Computed values

Within GGA-PBEsol, cubic BeZnB (#216) is found to have an E_form of 0.26 eV/atom.
tetragonal ZnSe (#136) was studied in rev-vdW-DF2, where its calculated direct gap Eg,dir equals 1.264 eV. Experiment gives ZnSe (F-43m) a band gap of 2.8 eV (bulk).
Within HSE, 9R-BaRuO3 (#166) (+3.6% shear strain between [1-100] and [11-20]) is found to have a density of states within about 0.4 eV of the Fermi energy of 0.356 states/eV per atom, a strain energy per atom of 2.847 meV/atom and a shear component of the stress tensor of 1.775 GPa.
orthorhombic LiSi2P3 (#44) was studied in rev-vdW-DF2, where its lowest zone-center optical phonon frequency (negative if imaginary) equals 94.60 cm^-1.